First-principles data

Within CCSD(T)//PBE0-D3(BJ), the gas-phase reaction SiMe2(NMe2)2 → SiHMe2(NMe2) + MeN=CH2 (remark: not checked against measurements) is found to have a Δ‡H at 298 K (one step) of 329.4 kJ/mol. Within CCSD(T)//PBE0-D3(BJ), the gas-phase reaction PF3 + H2O → PF2(OH) + HF (remark: not checked against measurements; the barrier from the reactants' complex may be much higher) is found to have an apparent enthalpy barrier of the single step at 298 K, relative to infinitely separated reactants of 147.7 kJ/mol. Within PBE0-D3(BJ)//ωB97X-D3(BJ), the vapor-phase conversion of WOF4 and CH3 into WOF3 and CH3F by an abstraction mechanism (remark: the same calculation in ωB97M-V missed its lab check on activation energies; strong spin-orbit coupling is left out) is found to have a H(TS) − H(separated reactants) at 298 K on the doublet (S = 1/2) surface of 78.9 kJ/mol. Within CCSD(T)//PBE0-D3(BJ), the gas-phase reaction Zr(MeCp)2Me(OMe) + HF → Zr(MeCp)MeF(OMe) + MeCpH (remark: not checked against measurements; the barrier from the reactants' complex may be much higher) is found to have an apparent enthalpy barrier of the single step at 298 K, relative to infinitely separated reactants of 63.0 kJ/mol. Within r²SCAN-D4//ωB97X-D3(BJ), the gas-phase reaction Mo(CO)5 + Si(OH)(CH3)(OSiH3)2 → MoH(OSi(CH3)(OSiH3)2)(CO)5 (second reactant: a molecular model of a silanol beside a methyl; surface modeled: a low-k organosilicate) (remark: not checked against measurements) is found to have a H(TS) − H(separated reactants) at 298 K on the singlet (S = 0) surface of 60.5 kJ/mol. gas-phase ligand exchange between SiH2Cl2 and AlH3 to form SiH3Cl and AlH2Cl was studied in ωB97M-V//ωB97X-D3(BJ) (remark: not checked against measurements), where its H(TS) − H(separated reactants) at 298 K on the singlet (S = 0) surface equals 0.8 kJ/mol. the gas-phase reaction SiCl(CH3)3 → Si(CH2)(CH3)2 + HCl was studied in CCSD(T)//PBE0-D3(BJ) (remark: the same calculation in ωB97M-V missed its lab check on main-group barriers; the saddle lies below the separated products), where its one-step enthalpy of activation, 298 K equals 313.4 kJ/mol. the gas-phase reaction Ru(EtCp)2 + Si(NH2)4 → Ru(NHSi(NH2)3)(EtCp) + EtCpH (second reactant: a molecular model of an amino group; surface modeled: silicon nitride; EtCpH: 1-ethylcyclopentadiene) was studied in PBE0-D3(BJ)//ωB97X-D3(BJ) (remark: not checked against measurements; the saddle lies below the separated products; another of the model's groups binds in the highest saddle, which may lie too low), where its H(TS) − H(separated reactants) at 298 K on the singlet (S = 0) surface equals 176.9 kJ/mol. the gas-phase reaction Ti(OiPr)4 + H2S → Ti(OiPr)3(SH) + iPrOH was studied in r²SCAN-D4//PBE0-D3(BJ) (remark: not checked against measurements; the saddle lies below the separated products; the barrier from the reactants' complex may be much higher), where its apparent enthalpy barrier of the single step at 298 K, relative to infinitely separated reactants equals 14.9 kJ/mol. gas-phase ligand exchange between SiF4 and SiH3N(CH3)2 to form SiF3N(CH3)2 and SiH3F was studied in r²SCAN-D4//ωB97X-D3(BJ) (remark: not checked against measurements), where its H(TS) − H(separated reactants) at 298 K on the singlet (S = 0) surface equals 32.5 kJ/mol. Within ωB97M(2)//PBE0-D3(BJ), the gas-phase reaction ZnCl(OMe) → ZnHCl + HCHO (remark: not checked against measurements) is found to have a Δ‡H at 298 K (one step) of 159.1 kJ/mol. Within CCSD(T)//ωB97X-D3(BJ), the formation of VH(OH)Cl3 from VOCl3 and H2 via gas-phase addition (remark: not checked against measurements; its basis overbinds saddles with such heavy atoms, so the barrier is probably too low) is found to have a H(TS) − H(separated reactants) at 298 K on the singlet (S = 0) surface of 201.0 kJ/mol.